First-principles data

Task: estimate the r2SCAN result for monoclinic CuAuZn4 (C2/m, no. 12).
Answer: R(450 nm) 63 %, R(550 nm) 78 %, R(633 nm) 84 % and R(650 nm) 85 %

Q: What does r2SCAN give for the 99Ru Mössbauer spectrum of RhRuF6 (R-3)?
A: The Ru Mössbauer shift δ (w.r.t. Ru metal) is -0.73 mm/s, the Ru Mössbauer quadrupole coupling constant e²qQ is 1.37 mm/s, the main component Vzz of the EFG tensor at Ru is 17.7 ×10²¹ V/m² and the asymmetry parameter η of the Ru EFG tensor is 0.01.

Task: estimate the r2SCAN result for tetragonal Ba3PtO5 (P4/mbm, no. 127).
Answer: magnetic moment 0.2 μ_B/atom

Q: What does r2SCAN give for cubic Ta3CoAl2C (Fd-3m, no. 227)?
A: The Ta 5d PDOS per atom integrated over occupied states is 4.0, the DOS-weighted average of E − EF over occupied Ta 5d states is -3.07 eV, the Co 3d PDOS per atom integrated over occupied states is 8.0, the DOS-weighted average of E − EF over occupied Co 3d states is -1.87 eV, the Al 3p PDOS per atom integrated over occupied states is 2.5 and the DOS-weighted average of E − EF over occupied Al 3p states is -3.60 eV.

Q: What does r2SCAN give for β-Ca3N2?
A: The in-plane (ab) electron effective mass is 0.38 mₑ and the electron effective mass along c is 0.22 mₑ.

Task: estimate the r2SCAN result for La5Cu2Sn (I4/mcm).
Answer: spin contribution to the total magnetic moment with SOC 0.67 μB per formula unit

Task: estimate the r²SCAN+U result for monoclinic Na2AgPuBr6 (P2_1/c, no. 14).
Answer: formation energy -1.6 eV per atom

Task: estimate the r2SCAN result for hexagonal BaTiS3 (P6_3/mmc, no. 194) (remark: elastically unstable).
Answer: C11 88.8 GPa, C12 33.2 GPa, C13 17.9 GPa, C33 130 GPa and C44 -4.9 GPa